Computed values

methylated amorphous SiO<sub>2</sub> with 2.8 Si-CH<sub>3</sub>/nm² and 1.4 OH/nm² (model of SiOCH), bis(ethylcyclopentadienyl)ruthenium adsorbed on a full inhibitor layer of (diethylamino)trimethylsilane (bound by SiMe3(NEt2) + H* → SiC3H9* + C4H11N; 0.7 per nm²), 1.45 nm² supercell by ωB97M-V//r2SCAN+rVV10 (remark: not checked against measurements; one patch of a glass that a learned potential made; the slab may have a lower form) -> molecular adsorption energy (negative if bound) -0.87 eV